Calculated properties

r2SCAN+U+rVV10 predicts that Cl9 K3 Mn2 Sn1 (#164) has an electron effective mass in the ab plane of 1.2 mₑ and a m_e* along c of 1.1 mₑ. r2SCAN meta-GGA predicts that Cd1 F8 Na2 Tl1 (#47) has a magnetic polarization J of 0.076 T and a spin polarisation at the Fermi level of -99 %. r2SCAN+rVV10 gives Bi2 La1 Sb1 (#123) a lanthanum 5d occupation number per atom of 2.1, a lanthanum 4f occupation number per atom of 0.3, a barycentre of the filled part of the La 4f band referenced to the Fermi energy of -1.17 eV, a bismuth 6s occupation number per atom of 1.8, a barycentre of the filled part of the Bi 6s band referenced to the Fermi energy of -10.95 eV and a bismuth 6p occupation number per atom of 3.1. r2SCAN+rVV10 predicts that ordered CaTe0.5Se0.5 (#166) has an electron DOS mass m_de of 0.98 mₑ, an effective conduction band density of states (300 K) of 2.5e+19 per cm³, a spacing of the two lowest CBs of 2.15 eV, an effective hole mass of 0.61 mₑ, a valence band DOS mass of 0.96 mₑ and an effective valence band density of states (300 K) of 2.4e+19 per cm³. r2SCAN meta-GGA predicts that In3 Rh2 (#71) has a ħω_p (intraband, unscreened) of 5.72 eV, a lowest principal unscreened plasma frequency of 4.47 eV, a lowest-energy plasmon of 13.22 eV, a plasmonic figure of merit −ε′/ε″ at 633 nm of 0.11, an absorptance averaged over the solar spectrum in the opaque limit of 43 % and a T_lum (film thickness 10 nm) of 40 %. r2SCAN meta-GGA predicts that As1 Rh4 Sb3 Sr2 (#115) has an As quadrupolar coupling constant C_Q (absolute value) of 83.2 MHz and a frequency of the uppermost As NQR line of 41.6 MHz. r2SCAN+rVV10 gives Ag1 Ce1 Cl6 Rb1 (#163) a mean atomic volume of 33 Å3/atom. r2SCAN meta-GGA predicts that K1 Li1 O2 Zn1 (#12) has a hydrostatic pressure coefficient of the energy gap of 67.4 meV/GPa, a calculated derivative of the band gap with respect to ln V of -4.51 eV, a calculated volume deformation potential of the minimum direct band gap of -4.51 eV and an inverse volume compressibility of 66.9 GPa.